amorphous Al2O3 surface bearing 7.2 OH groups per nm², reaction HCOOH → O2CH* + H* (by O-H scission), 1.11 nm² cell by r²SCAN+rVV10 (remark: one patch of a glass that a learned potential made; the slab has a lower form) -> Bader charge of the reacting Al atom at the transition state 2.60 e, Bader charge of the reacting H atom at the transition state 0.63 e